First-principles data

When a surface O atom (bonded to H and Hf, and to Hf of the adsorbate; donating an H bond to O; 1.4 Å below the adsorbate-free surface's top heavy atom) beside the adsorbed product of the step O-H* + O-HfCl3* → (O)2HfCl2* + HCl (earlier: HfCl4 binds at O-H and loses Cl as HCl) on HfO2 (amorphous, 6.7 surface OH per nm²) (surface concentration Γ = 0.84 nm⁻²) is calculated with r2SCAN on r2SCAN+rVV10 geometries (remark: one small patch, and a learned potential made the glass; the product may have lower forms), the O Bader charge (ground state) is -1.33 e and the Bader atomic charge q(O) in the core-hole final state, hole charge counted is -0.85 e.
We ran r2SCAN on r2SCAN+rVV10 geometries on a surface O atom (bonded to 3 Al, and to Ti of the adsorbate; 0.1 Å below the adsorbate-free surface's top heavy atom; O-Al 1.79 to 1.99 Å, O-adsorbate Ti 2.19 Å) beside intact adsorbed TiBr4 on clean (0001) face of Al2O3 in the alpha phase (surface concentration Γ = 0.73 nm⁻²) (remark: partly dissociated, with a bond stretched by over 18%) and found that its O Bader charge (ground state) is -1.58 e and its Bader atomic charge q(O) in the core-hole final state, hole charge counted is -0.94 e.